DFT results

| crystal | system | theory | remark | binding energy Eb of the carbon 1s level with respect to the vacuum level of the surface without adsorbates (calibrated to one measured line) [eV] |
|---|---|---|---|---|
| Si(100)-(2×1), with one F on each dimer atom | C atom (in C2H6N; bonded to 3 H and N; one of 2 alike) of reacted HfCp(NMe2)3 (split into C9H17FHfN2 (with F from the slab, with no bond to the surface) and C2H6N (on Si)), coverage 0.85 per nm² | HSE06 ΔSCF on r2SCAN+rVV10 geometries | its lab check passed, but had no case like this; other products may be lower | 291.16 |
| α-cristobalite SiO2(101) with 4.9 single silanols per nm² | C atom (in C12H14O3Y; bonded to 3 H and C; one of 2 alike) of the adsorbed product of the step O-Y(MeCp)2* + O3 → O-Y(MeCp)(MeCpO3)* (earlier: Y(MeCp)3 binds at O-H and loses MeCp as MeCpH), coverage 0.61 per nm² | r2SCAN ΔSCF on r2SCAN+rVV10 geometries | its lab check passed, but had no case like this; the product may have lower forms | 290.10 |
| bare, unpassivated (1̄11) surface of the monoclinic polymorph of HfO₂ | C atom (bonded to 3 C and Pt) of intact adsorbed Pt(MeCp)Me3, adsorbate coverage of 0.76 per nm² | r2SCAN ΔSCF on r2SCAN+rVV10 geometries | its lab check passed, but had no case like this | 290.50 |
| bare β-Si₃N₄ (0001) surface | C atom (bonded to 2 F and C, and to Si of the surface) of intact adsorbed hexafluorobutadiene, adsorbate coverage of 0.67 per nm² | PBEsol ΔSCF on r2SCAN+rVV10 geometries | its lab check passed, but had no case like this; the surface is metastable, as it has a lower form; at best metastable, as a reacted form is lower | 294.20 |
| hydroxylated α-Al₂O₃ (0001) facet with bridge-bonded OH at a surface concentration of 15.3/nm² | C atom (in C6H14AlO2; bonded to H, O and 2 C; one of 2 alike) of the adsorbed product of the step O-H* + Al(OiPr)3 → O-Al(OiPr)2* + iPrOH, adsorbate coverage of 0.73 per nm² | r2SCAN ΔSCF on r2SCAN+rVV10 geometries | its lab check passed, but had no case like this; the product may have lower forms | 290.18 |